First-principles data

Crystal	Symmetry	Case	Theory	Remark	Result	experimental value
HfO2	Pca21	(100) surface, 7.8 Å film	MACE-MPA-0 (machine-learned potential)	doubtful: the cells may differ in a second way, such as a distortion that only some of them made, so their differences needn't come from the stated change	surface energy 1.04 J/m2	-
IrCoGeSi	P21	-	PET-OMat-S (machine-learned potential)	-	energy of formation -0.36 eV/atom	-
orthorhombic VTaO4 (vanadium tantalum oxide)	Cmmm	(100) slab, slab thickness = 13.2 Å	PBE	-	net moment 0.32 μB/atom	-
rhombohedral AlAs2FeO6	R3m	neutral native O interstitial (O_i), supercell size: 40 atoms	LDA	-	net spin moment of the cell 20 μB; largest spin moment on one atom 4.108 μB	-
rhombohedral CdSSeZn	R3m	-	PET-OMat-S (machine-learned potential)	-	volume 24.8 Å³/atom	-
rhombohedral SnSi3 (tin silicide)	R3m	(11-20) slab, H-capped slab of thickness 8.1 Å	PBEsol	-	electron affinity 3.57 eV	-
rhombohedral InNPSc	R3m	neutral P vacancy (V_P), supercell size: 28 atoms	PBEsol	-	calculated widest gap near the Fermi level 0.751 eV; calculated gap between filled and empty levels 0.000 eV	-
Bi2Te3	R-3m	-	PBE+D3(BJ)	-	elastic constant C44 33.80 GPa; Poisson's ratio (Hill average) 0.246	C44 = 27.38 GPa (single crystal, 300 K, sound velocity)
Cd2Bi2S4IBr	Cm	-	r2SCAN+rVV10	doubtful: it includes the strain energy of another functional's geometry	energy of mixing from CdBiS2Br and CdBiS2I in the C2/m structure -1.005 meV/atom	-
orthorhombic PtPd3Ni2Si3 (platinum palladium nickel silicide)	Amm2	(010) slab, slab thickness = 15.8 Å	PBEsol	-	work function 4.78 eV	-
RuPtCu2Al8	C222	neutral Al vacancy (next to 11 Al, 2 Cu, 1 Pt and 1 Ru), 36-atom cell, from the pure elements	rSCAN	doubtful: it includes the strain energy of another functional's geometry	defect formation energy 1.47 eV	-
Hg2SSe	P3m1	-	PBEsol+D3	-	lowest optical phonon at the zone centre (negative if imaginary) 19.71 cm⁻¹	-